Calculated properties

Calculations on substitutional B on the Si sublattice at the (211) twin boundary in C11b WSi₂ (1 solute atom per 0.85 nm²) with RPBE (remark: not checked against measurements) yield a Rice-Wang change in the work of separation per solute atom (negative if embrittling) (solute at its most stable site on either fracture surface) of 0.91 eV.

Calculations on Ag on Ga's site in β-Ga2O3 in C2/m (on the Ga site with 6 O neighbours at a mean 2.00 Å, net spin 1 μB at charge +1 and 2 μB at charge 0) with HISS (remark: the host also self-traps holes; such values missed their lab check) yield a vertical emission energy if radiative (hole capture at charge 0) of 0.35 eV and a vertical photoionization energy (hole release from charge +1) of 2.55 eV.

Calculations on Si-terminated NiSi₂(111) slab with adsorbed cyclo[C(CH₂CH₃)(SiH₂)CHCHCHCH] with rev-vdW-DF2 yield a shortest bond from adsorbate Si to surface Si of 2.31 Å, a shortest bond from adsorbate C to surface Si of 2.01 Å, a longest C-C bond length within the adsorbate of 1.59 Å, a C-Si bond length within the adsorbate of 1.92 Å and a Si-H bond length within the adsorbate of 1.50 Å.

Calculations on the etch step (*Si)(*SiH)2SiH + HCl(g) → (*Si)(*SiH)SiHCl + *SiH2 (HCl breaking the Si-Si chain bond) on Si(110) surface with each topmost Si atom bonded to one H atom (1.25 nm² slab model) with transition-state theory on HSE06-D3(BJ)//r²SCAN+rVV10 with a ωB97M-V cluster correction (remark: r2SCAN+rVV10 missed its lab check on barriers) yield a log10 of the rate of crossing the barrier in s⁻¹ (from the gas at 1 Torr, per free site, 25 °C) of -28.0, a log10 of the rate of crossing the barrier in s⁻¹ (from the gas at 1 Torr, per free site, 250 °C) of -14.5, a log10 of the rate of crossing the barrier in s⁻¹ (from the gas at 1 Torr, per free site, 600 °C) of -7.2 and a log10 of the rate constant of crossing the barrier in s⁻¹ (from the adsorbed state, 25 °C) of -21.1.

With HSE06 (relaxed in HSE06), we obtain for F_i in a-In-Ga-Zn-O (In:Ga:Zn = 10:1:1) (fluoride site in the -1 state, F bound to 3 In (2.16, 2.33, 2.52 Å), EF at the CB edge, vs. ½F₂) (remark: a learned potential made the glass; not checked against measurements; one site in one model) a formation energy (charge -1) of -2.89 eV.

Calculations on isolated Al atom on defective free-standing ML 1H-WS₂ (one V_S, upper S sublayer) (as-landed position, atom supplied from below) with r²SCAN+rVV10 yield a Bader charge of Al of 0.99 e, a Hirshfeld moment of Al of 0.00 μB, a net spin moment of 1 μB, a shortest Al-S distance of 2.55 Å and a shortest Al-W distance of 3.32 Å.

With r²SCAN ΔSCF, we obtain for an In atom (with a share of the trapped electrons; neighbours O at 2.21, 2.24, 2.30, 2.47 and 2.63 Å; nearest metal Zn at 2.73 Å; 3.31 Å from the defect) at interstitial H (charge -1; as a hydroxyl; nearest metals Ga at 2.3 Å, Ga at 2.8 Å, In at 2.9 Å, Zn at 2.9 Å and In at 3.3 Å) in amorphous mixed oxide of indium, gallium and zinc in the atomic proportions 2:2:1 (remark: not checked against measurements; a learned potential made the glass; metals trap two of the electrons, and in HSE06 such forms are almost never as stable as charge +1; includes a lasting rearrangement of the glass; without the cell's charged background, about 0.2 eV higher per unit of positive charge) a core-level In 3d binding-energy shift (relative to its element's mean in the defect-free film) of -0.66 eV.

With r²SCAN+rVV10, we obtain for an m-HfO₂ (101) slab in vacuum (P21/c, 5 cation layers) (clean surface) (remark: this method missed its lab check) a change from the bulk in the spacing between cation layers 1 and 2 (counted from the face with the higher vacuum level) of -19.9 %, a change from the bulk in the spacing between cation layers 2 and 3 (counted from the face with the higher vacuum level) of 11.3 %, a change from the bulk in the spacing between cation layers 3 and 4 (counted from the face with the higher vacuum level) of 22.7 % and a change from the bulk in the spacing between cation layers 4 and 5 (counted from the face with the higher vacuum level) of -32.4 %.

Calculations on the vacancy-H pair (V_Si–Hᵢ) in zinc-blende Si₀.₅Ge₀.₅ (an ordered alloy, charge -2, spin 1/2, about Cs symmetry, nucleus: Ge with 4 Si at 2.41 to 2.43 Å, 4.17 Å from the atom with the most spin, mean of 2 alike) with PBEsol on HSE06 geometries yield a net spin on the atom (in its Voronoi cell) of 0.025 electrons.

With rev-vdW-DF2, we obtain for the dissociation of adsorbed NH₂ into adsorbed NH and H on Si/Ti-terminated C54 TiSi₂(131) (a < b < c setting) (remark: not checked against measurements) a reaction energy (each species adsorbed separately) of -0.39 eV.

Calculations on P in an interstitial position (Pᵢ) in cubic boron arsenide in F-43m, No. 216 with HSE06 hybrid DFT (remark: a lower state may be missing; a charge may not be stable; this method missed its lab check) yield a transition level above valence band (+1/0) of 0.69 eV and a transition level below conduction band (+1/0) of 1.14 eV.

Calculations on the first transition state in the aqueous cleavage of the Si-C bond of Si(OH)3-CH2SiH3 (a cluster model of SiC or SiCO) by HF2⁻ (1 further explicit water, etchant at 1 mol/L, associative path; at this point: Si-F forms) with ωB97M-V/SMD//B3LYP-D4 yield a Si-C Wiberg bond order (bond to the leaving group) of 0.74, an intrinsic atomic orbital charge on the central Si of 1.82 e, an intrinsic atomic orbital charge on the leaving C of -1.12 e and a Si-F Wiberg bond order (forming bond) of 0.23.